Simulation summary

compound, symmetry, system, method, calculated energy band gap [eV]
GaAlN2, No. 156, +2.4% equibiaxial strain in (10-10), hybrid DFT (HSE06), 3.74